Computed values

IrPS₃Se (C2/m, monoclinic)
functional: HSE06+D3
theoretical energy band gap: 2.5 eV